Simulation summary

formula & case & functional & remark & result \\
\hline
bare Ni(111) & surface Ni atom (bonded to H and 9 Ni, and to Si of the adsorbate; 0.1 Å above the adsorbate-free surface's top heavy atom; one of 3 alike) beside the adsorbed product of the step SiH4 → SiH3* + H*, coverage 1.20 per nm² & r2SCAN on r2SCAN+rVV10 geometries & the product may have lower forms & Bader charge of Ni (ground state) -0.09 e; Bader charge of Ni (with the core hole, counting its charge) 0.13 e; local spin moment of Ni (ground state) 0.44 μB; local spin moment of Ni (with the core hole) -0.03 μB; range of the initial-state Ni 2p3/2 shifts over the like atoms (highest less lowest) 0.16 eV \\
clean NiSi(010) (Pnma setting, b the shortest axis) & surface Ni atom (bonded to 4 Si, and to Cl of the adsorbate; 0.1 Å above the adsorbate-free surface's top heavy atom) beside intact adsorbed SiCl2, adsorption density 0.89 nm⁻² & r2SCAN on r2SCAN+rVV10 geometries & the thin slab distorts; the surface is metastable, as it has a lower form; at best metastable, as a reacted form is lower & Bader charge of Ni (ground state) -0.37 e; Bader charge of Ni (with the core hole, counting its charge) 0.01 e \\